Simulation summary

Compound	System	Method	Remark	Result
Sr-doped m-Hf₀.₅Zr₀.₅O₂ (P21/c), 3.12 cat% Sr, with 1.56% compensating O vacancies	clamped to the polar phase's (111) plane at 0% biaxial strain, in its own lowest orientation, one quasi-random Zr16Hf15SrO63 cell	r²SCAN+rVV10	the monoclinic phase is strongly distorted	effective coordination number of Sr 6.2; mean bond length of Sr 2.424 Å; effective coordination number of Hf 6.1; mean bond length of Hf 2.109 Å; effective coordination number of Zr 6.1; mean bond length of Zr 2.129 Å
antipolar orthorhombic (Pbca) ZrO2 with Sr on 3.12% of the cation sites and compensating vacancies on 1.56% of the O sites	clamped to the polar phase's (111) plane at -2% biaxial strain, in its own lowest orientation, one quasi-random Zr31SrO63 cell	r²SCAN+rVV10	-	effective coordination number of Sr 6.1; mean bond length of Sr 2.441 Å; effective coordination number of Zr 6.7; mean bond length of Zr 2.133 Å; effective coordination number of O 3.4; mean bond length of O 2.134 Å